Task: estimate the r²SCAN on r²SCAN+rVV10 geometries result for a surface O atom (bonded to Si; accepting an H bond from F; 0.1 Å above the adsorbate-free surface's top heavy atom) beside reacted atomic F (turned into HF (with H from the slab, with no bond to the surface)) on OH-terminated α-cristobalite SiO2(101) bearing 4.9 single Si–OH groups per square nanometer (θ = 0.61 nm⁻²) (remark: other products may be lower; less sure, as electrons probably drifted into a level that the hole pulls down).
Answer: Bader atomic charge q(O) in the core-hole final state, hole charge counted -0.79 e and local spin moment of O in the presence of the core hole 0.05 μB

Task: estimate the r²SCAN on r²SCAN+rVV10 geometries result for an O atom (bonded to P and In of the surface) of reacted RuO4 (split into O3Ru (on In and P) and O (on In and P)) on clean InP(110) surface (θ = 0.68 nm⁻²) (remark: other products may be lower).
Answer: ground-state QTAIM charge of O -1.45 e, Bader atomic charge q(O) in the core-hole final state, hole charge counted -0.86 e and adsorbate Bader electron gain in the core-hole state (overstates charge transfer) 0.37

Task: estimate the r2SCAN result for the hafnium-strontium pair (HfLa–SrLa) in A-La2O3 (charge 0, on the O site with 4 La at 2.37 to 2.45 Å, atom: O with 1 Hf at 2.14 Å, 3 La at 2.58 to 2.81 Å and 1 Sr at 2.91 Å, 2.1 Å from the defect).
Answer: O Bader charge q (ground state) -1.42 e and defect-induced change in the Bader charge on oxygen 0.02 e

Task: estimate the r2SCAN result for O trapped at a vacancy of Nb in NbSi2 (P6222) (O next to 3 Si).
Answer: O Bader charge -1.73 e and volume of the O atom's Bader basin 11.6 Å3

Q: What does r2SCAN give for the carbon-lanthanum pair (CAl–LaAl) in α-Al2O3 (R-3c, no. 167) (charge state +1)?
A: The net atomic charge from Bader analysis for one O atom 1.2 Å from the center of the defect is -1.36 e, the net atomic charge from Bader analysis for one O atom 1.8 Å from the center of the defect is -1.50 e, the net atomic charge from Bader analysis for one O atom 2.1 Å from the center of the defect is -1.38 e, the O Bader charge averaged over 2 atoms located 2.4 Å from the center of the defect is -1.63 e, the net atomic charge from Bader analysis for one O atom 2.7 Å from the center of the defect is -1.39 e and the net atomic charge from Bader analysis for one O atom 2.9 Å from the center of the defect is -1.59 e.

Q: What does r²SCAN on r²SCAN+rVV10 geometries give for an O atom (in C5MoO5; bonded to C; one of 5 alike) of reacted Mo(CO)6 (split into C5MoO5 (on Cu) and CO (on Cu)) on bare Cu(100) (coverage 0.99 per nm²) (remark: other products may be lower)?
A: The ground-state QTAIM charge of O is -1.15 e, the Bader atomic charge q(O) in the core-hole final state, hole charge counted is -0.74 e, the adsorbate Bader electron gain in the core-hole state (overstates charge transfer) is 0.82 and the CLS_max − CLS_min for O 1s over like atoms (initial state) is 0.15 eV.

Q: What does r2SCAN give for La on Sr's site next to a vacancy of O in tetragonal SrTiO3 (I4/mcm) (charge +3, on the O site with 2 Ti at 1.96 Å and 4 Sr at 2.67 to 2.85 Å, atom: O with 2 Ti at 1.93 to 2.05 Å, 1 La at 2.63 Å and 3 Sr at 2.64 to 3.02 Å, 2.6 Å from the defect)?
A: The O Bader charge q (ground state) is -1.32 e and the defect-induced change in the Bader charge on oxygen is -0.01 e.

Q: What does r2SCAN give for the molybdenum-oxygen pair (Mo_In–O_i) in cubic In2O3 (charge +1, on the In site with 6 O at 2.13 to 2.23 Å, atom: O with 1 Mo at 1.80 Å, 2 In at 2.22 to 2.35 Å and 1 O at 2.32 Å, part of the defect)?
A: The O Bader charge q (ground state) is -1.01 e and the defect-induced change in the Bader charge on oxygen is 0.28 e.

Task: estimate the r2SCAN result for Ca on Zr's site next to Ti on Zr's site in monoclinic ZrO2 (P21/c) (charge -2).
Answer: net atomic charge from Bader analysis for one O atom 4.2 Å from the center of the defect -1.36 e and net atomic charge from Bader analysis for one Zr atom 4.2 Å from the center of the defect 2.63 e

Q: What does r2SCAN give for an O atom (bonded to 3 Hf at 2.01 to 2.22 Å; 2.9 Å from the defect's centre; 4.8 Å into the monoclinic HfO2(001) from the electrode's outer plane) at Cl on O's site (2.2 Å into the monoclinic HfO2(001) from the electrode's outer plane) in a stack of monoclinic-phase HfO2(001) capacitor with Ti3AlC(001) electrodes (remark: one small model of the interface; the stack's own moments are left out)?
A: The ground-state QTAIM charge of O is -1.35 e and the electron gain on the core-hole atom in bands within about 1 eV of the Fermi level is 0.00.

Task: estimate the r²SCAN on r²SCAN+rVV10 geometries result for an O atom (bonded to H and C) of intact adsorbed acetic acid on pristine palladium (111) substrate (θ = 0.95 nm⁻²).
Answer: ground-state QTAIM charge of O -1.23 e, Bader atomic charge q(O) in the core-hole final state, hole charge counted -0.79 e and adsorbate Bader electron gain in the core-hole state (overstates charge transfer) 0.50

Task: estimate the r²SCAN on r²SCAN+rVV10 geometries result for an O atom (in C2H3O2, which has no bond to the surface; bonded to C; accepting 2 H bonds from N; one of 2 alike) of reacted acetic acid (split into C2H3O2 (with no bond to the surface) and H (on N)) on NH2/NH3-terminated GaN(0001) (3:1, one adsorbate on each top Ga atom) (θ = 0.95 nm⁻²) (remark: the slab has an unscreened polarization field; other products may be lower).
Answer: ground-state QTAIM charge of O -1.27 e, Bader atomic charge q(O) in the core-hole final state, hole charge counted -0.72 e, adsorbate Bader electron gain in the core-hole state (overstates charge transfer) 0.12 and CLS_max − CLS_min for O 1s over like atoms (initial state) 0.19 eV

Q: What does r²SCAN on r²SCAN+rVV10 geometries give for an O atom (in Cl2MoO2; bonded to Mo, and to Ge of the surface) of reacted MoO2Cl2 (inserted into a surface Ge-Ge bond) on hydrogen-passivated Ge(100)-2×1 surface with a single H on every dimer atom (θ = 0.78 nm⁻²) (remark: other products may be lower)?
A: The ground-state QTAIM charge of O is -1.09 e.

Q: What does r²SCAN on r²SCAN+rVV10 geometries give for an O atom (in ClMoO2; bonded to Mo; accepting 2 H bonds from N; one of 2 alike) of the adsorbed product of the step N-H* + MoO2Cl2 → N-MoO2Cl* + HCl on θ-TaN(0001), with a full layer of NH in the places of the next N (θ = 1.12 nm⁻²) (remark: an idealized termination; the program warned about the relaxation's electronic state; the product may have lower forms)?
A: The ground-state QTAIM charge of O is -0.88 e, the Bader atomic charge q(O) in the core-hole final state, hole charge counted is -0.62 e and the adsorbate Bader electron gain in the core-hole state (overstates charge transfer) is 0.77.

Q: What does r2SCAN give for the silicon-vacancy pair (SiAl–VO) in rhombohedral AlLaO3 (charge state +1)?
A: The O Bader charge averaged over 2 atoms located 3.3 Å from the center of the defect is -1.58 e, the O Bader charge averaged over 2 atoms located 3.4 Å from the center of the defect is -1.58 e, the net atomic charge from Bader analysis for one La atom 3.9 Å from the center of the defect is 2.16 e and the net atomic charge from Bader analysis for one Al atom 4.7 Å from the center of the defect is 2.52 e.

Q: What does r2SCAN give for the niobium-tin pair (NbHf–SnHf) in monoclinic HfO2 (P21/c, no. 14) (charge state +1)?
A: The O Bader charge averaged over 2 atoms located 3.1 Å from the center of the defect is -1.30 e, the net atomic charge from Bader analysis for one Hf atom 3.2 Å from the center of the defect is 2.66 e, the net atomic charge from Bader analysis for one O atom 3.3 Å from the center of the defect is -1.29 e, the net atomic charge from Bader analysis for one O atom 3.7 Å from the center of the defect is -1.31 e, the net atomic charge from Bader analysis for one O atom 3.8 Å from the center of the defect is -1.34 e and the net atomic charge from Bader analysis for one Hf atom 4.4 Å from the center of the defect is 2.65 e.

Q: What does r²SCAN on r²SCAN+rVV10 geometries give for a surface O atom (bonded to Si, and to W of the adsorbate; accepting 2 H bonds from N; 0.1 Å below the adsorbate-free surface's top heavy atom) beside intact adsorbed WF6 on β-Si3N4(0001) surface with 6.0 OH and 6.0 NH groups per nm² (θ = 0.67 nm⁻²) (remark: the surface is metastable, as it has a lower form; a bond of the surface opens)?
A: The ground-state QTAIM charge of O is -1.40 e and the Bader atomic charge q(O) in the core-hole final state, hole charge counted is -0.84 e.

Task: estimate the r2SCAN result for substitutional gold on the gallium site (AuGa) in beta-Ga2O3 (defect charge -2, Ga site with CN = 6, host d(Ga–O) = 1.94–2.07 Å).
Answer: net atomic charge from Bader analysis for one O atom 3.2 Å from the center of the defect -1.28 e, Ga Bader charge averaged over 2 atoms located 3.3 Å from the center of the defect 2.00 e and net atomic charge from Bader analysis for one O atom 3.3 Å from the center of the defect -1.29 e

Q: What does r²SCAN on r²SCAN+rVV10 geometries give for an O atom (in C6H15O3Ti; bonded to H and Ti; accepting an H bond from O) of the adsorbed product of the step O-Ti(OiPr)3* + H2O → O-Ti(OH)(OiPr)2* + iPrOH (earlier: Ti(OiPr)4 binds at O-H and loses OiPr as iPrOH) on a-InGaZnO4 with OH coverage of 6.9 nm⁻² (θ = 0.86 nm⁻²) (remark: one small patch, and a learned potential made the glass; the surface is metastable, as it has a lower form; the product may have lower forms)?
A: The ground-state QTAIM charge of O is -1.25 e, the Bader atomic charge q(O) in the core-hole final state, hole charge counted is -0.98 e and the adsorbate Bader electron gain in the core-hole state (overstates charge transfer) is 0.21.

Task: estimate the r²SCAN on r²SCAN+rVV10 geometries result for an O atom (bonded to C, and to Ga of the surface) of intact adsorbed HCOOH on clean GaAs(110) surface (θ = 0.74 nm⁻²).
Answer: ground-state QTAIM charge of O -1.25 e

Q: What does r2SCAN give for substitutional hafnium on the germanium site (HfGe) in quartz-type GeO2 (charge state 0)?
A: The O Bader charge averaged over 4 atoms located 1.9 Å from the center of the defect is -1.25 e, the O Bader charge averaged over 2 atoms located 3.3 Å from the center of the defect is -1.27 e, the Ge Bader charge averaged over 4 atoms located 3.3 Å from the center of the defect is 2.51 e, the O Bader charge averaged over 2 atoms located 3.4 Å from the center of the defect is -1.26 e, the O Bader charge averaged over 2 atoms located 3.7 Å from the center of the defect is -1.26 e and the net atomic charge from Bader analysis for one O atom 4.1 Å from the center of the defect is -1.26 e.

Task: estimate the r²SCAN on r²SCAN+rVV10 geometries result for an O atom (bonded to Mo, and to Y of the surface) of intact adsorbed MoO2Cl2 on bare (111) slab of bixbyite-phase Y2O3 (θ = 0.52 nm⁻²) (remark: partly dissociated, with a bond stretched by over 18%; at best metastable, as a reacted form is lower; less sure, as electrons probably drifted into a level that the hole pulls down).
Answer: Bader atomic charge q(O) in the core-hole final state, hole charge counted -0.63 e and adsorbate Bader electron gain in the core-hole state (overstates charge transfer) 0.37

Q: What does r²SCAN on r²SCAN+rVV10 geometries give for a surface O atom (bonded to 2 Ta; 1.9 Å below the adsorbate-free surface's top heavy atom) beside the adsorbed product of the step O-H* + O-AlMe(OiPr)* → (O)2Al(OiPr)* + CH4 (earlier: AlMe2(OiPr) monomer binds at O-H and loses Me as CH4) on amorphous Ta2O5 with 4.7 OH per nm² (coverage 0.79 per nm²) (remark: one small patch, and a learned potential made the glass; the surface is metastable, as it has a lower form; the product may have lower forms)?
A: The ground-state QTAIM charge of O is -1.15 e and the Bader atomic charge q(O) in the core-hole final state, hole charge counted is -0.71 e.

Task: estimate the r²SCAN on r²SCAN+rVV10 geometries result for an O atom (bonded to H and C; donating an H bond to S) of intact adsorbed acetic acid on bare zinc-blende ZnS(110) (θ = 0.82 nm⁻²).
Answer: ground-state QTAIM charge of O -1.20 e, Bader atomic charge q(O) in the core-hole final state, hole charge counted -0.73 e and adsorbate Bader electron gain in the core-hole state (overstates charge transfer) 0.21